DFT results

A substitutional rhodium impurity at the titanium site (RhTi) in rutile titania (charge 0, spin 1/2, about C2h symmetry) was studied in HSE06, where its spin population summed over all O atoms equals 0.35 electrons, its spin population summed over all Rh atoms equals 0.67 electrons and its spin population summed over all Ti atoms equals -0.02 electrons.